Calculated properties

an unsupported (110) nanosheet comprising 6 cationic layers of orthorhombic Pca21-HfO2 (polar axis c, bare) was studied in r2SCAN+rVV10 (remark: not checked against measurements), where its polar displacement in the film's middle as a share of the bulk's (along the bulk's direction) equals 94 %, its polar displacement of the cations relative to the anions in the film's middle (in-plane magnitude) equals 0.271 Å and its polar displacement of the cations relative to the anions in the film's middle (out-of-plane magnitude) equals 0.000 Å. Within ωB97M-V//ωB97X-D3(BJ), the gas-phase dissociative ionization e⁻ + MoCl4(NEtMe) → MoCl3(NEtMe) + Cl⁺ + 2 e⁻ (remark: not checked against measurements) is found to have a thermochemical threshold energy at 0 K of 15.20 eV. The reaction HfCpCl3 → Hf(C5H5)Cl2* + Cl* (with one of the surface's OH pulled off it and onto the Hf in the product's settled form; HfCpCl3 = trichloro(cyclopentadienyl)hafnium) on a-Al2O3 slab with 7.2 surface OH per nm² (1.11 nm² cell, gas at 10 Pa) was studied in transition-state theory on r2SCAN+rVV10 (remark: this method missed its lab check on sticking probabilities; includes a surface proton's move; one patch of a glass that a learned potential made; other bonds change too; the saddle may be that of another motion; the slab has a lower form), where its log10 of the prefactor of the reaction from the adsorbed state in s⁻¹ (250 °C) equals 11.9 and its log10 of the rate constant of the reaction from the adsorbed state in s⁻¹ (250 °C) equals 3.0. Within r2SCAN+rVV10, one Sb atom on a free-standing 1H-MoSe2 sheet with an isolated Mo vacancy (remark: not checked against measurements; the top is a crossing of two electronic states; a trap on the path costs more to leave; assumes that the spin changes freely; leaving the opening costs more) is found to have a barrier to pass through the sheet from where it lands of 1.15 eV. Interstitial Ti (Ti_i) in gallium nitride (charge +2, spin 1, about C3v symmetry, nucleus: Ga with 4 N at 1.90 to 2.03 Å and 1 Ti at 2.65 Å, 2.65 Å from the atom with the most spin, mean of 3 alike) was studied in r2SCAN on HSE06 geometries, where its net spin on the atom (in its Voronoi cell) equals 0.012 electrons. The etch step H2O2(g) → OH (on its neighbour Si) + OH (on the site's own Si), with the surface's Si-Si (the named bond) parted, which frees SiF3(OH) (the first reaction of H2O2 near the Si-Si back bond of (*Si)SiF3; once the site has reacted with 2 HF) on Si(111), with one H on each top Si atom (1.15 nm² cell) was studied in HSE06-D3(BJ)//r2SCAN+rVV10 (remark: r2SCAN+rVV10 missed its lab check on barriers; another bond may react more easily), where its activation barrier (from the adsorbed state) equals 1.13 eV, its transition-state energy (relative to the separated reactants) equals 0.89 eV, its reverse barrier equals 6.37 eV and its overall barrier (largest rise from any state to a later one) equals 1.13 eV. Within PBEsol + dilute-defect thermodynamics, Zr vacancy in Al3Zr [Pm-3m] (remark: the same calculation in r2SCAN missed its lab check on diffusion in compounds) is found to have an effective (Arrhenius) formation energy at 300 °C (stoichiometric crystal) of 0.77 eV, an effective (Arrhenius) formation energy at 300 °C (0.2 at.% excess Al) of 0.00 eV and an effective (Arrhenius) formation energy at 300 °C (0.2 at.% excess Zr) of 1.41 eV. MoF* + H* → Mo* + HF* on an Si-terminated tetragonal-phase MoSi2(112) slab was studied in rev-vdW-DF2 (remark: this method puts whole depositions too far uphill), where its reaction energy (each species adsorbed separately) equals 2.06 eV.